loss of one F atom from adsorbed CF4 to the Ir(111) surface, leaving CF3* and F* by rev-vdW-DF2 → F-C distance in the transition state (breaking bond) 2.35 Å, magnitude of the transition state's imaginary frequency (rigid slab) 97 cm-1, net Bader charge on the adsorbate in the transition state -0.46 e, zero-point correction to the forward barrier -0.09 eV